## N at a subsurface interstitial site of Mo(100), least strongly bound atom of the N adlayer (5.0 nm⁻², 4 per cell), lowest-energy site at a depth of 2.15 to 4.3 Å, other adatoms remaining on the surface
RPBE on rescaled rev-vdW-DF2 geometries results
remark: the same calculation in rev-vdW-DF2 missed its lab check on pure metals
energy with respect to surface-adsorbed N: 2.01 eV